Computed values

amorphous InGaZnO₄ with a low mass density of 5.53 g cm⁻³, In atom (bonded to 5 O at 2.03 to 2.27 Å), defect-free, melt-quenched sample 5 by r²SCAN with semicore states (remark: such values missed their lab check, which had only other elements; a learned potential made the glass) → C_Q(¹¹⁵In) -265 MHz